First-principles data

According to HSE06, Sb substitutional at the Se site of freestanding single-layer 1T-SnSe₂ (remark: such sites, shapes and spins missed their lab check) has a height of the Sb atom above the sheet's outer atomic plane (charge +1) of 0.36 Å, a Bader charge of the Sb atom (charge +1) of 0.60 e, a net spin moment (charge -1) of 0.0 μB, a distance from the Sb atom to its nearest neighbour, Sn (charge -1) of 2.84 Å and a Bader charge of the Sb atom (charge -1) of -0.08 e.